First-principles data

At the r²SCAN level, half-Heusler YNiBi (F-43m, #216) (ε_biax = -1% in the (001) plane) shows a mean atomic volume of 22 A^3/atom. According to PBEsol, monoclinic BaCuMnS3 (P2_1/m, #11) has a mean atomic volume of 20 A^3/atom.